Simulation summary

At the PET-OMat-S (machine-learned potential) level, a zinc-for-copper substitution in RbCuTe$_3$ [No. 15] (substitution level 1/6) (remark: doubtful: it relaxed to a cell whose proportions differ from the given one's by over 8%) shows an energy of substitution of -0.4 eV.